With PET-OMat-S (machine-learned potential), we obtain for In2Ga2Sb3As [R3m] a bulk elastic modulus of 42 GPa.

Calculations on Ru2Co3Cu5 [P-6m2] (+2% biaxial strain in the (10-10) plane) with LDA yield a total magnetic moment per atom of 0.32 μB per atom.